{"formula": "BaZn", "sg": "Pm3̄m", "xc": "DFT (r2SCAN)", "atomic volume [A^3/atom]": 34.0}
{"formula": "Sc₇Zr₆B₁₆", "sg": "R3̄m", "xc": "DFT (r2SCAN)", "E_f [eV atom⁻¹]": -0.84}
{"formula": "CaSiO2(OH)2", "sg": "Cc", "xc": "r²SCAN+rVV10", "E_f [eV atom⁻¹]": -2.48}
{"formula": "Ag₃I₂Br", "sg": "P3̄m1", "xc": "r²SCAN+rVV10", "E_f [eV atom⁻¹]": -0.31}